First-principles data

strained cells' levels (r2SCAN, without spin-orbit coupling) predicts that triclinic Ge₄SeS₃ (space group No. 2) has a deformation potential constant for holes of 1.7 eV.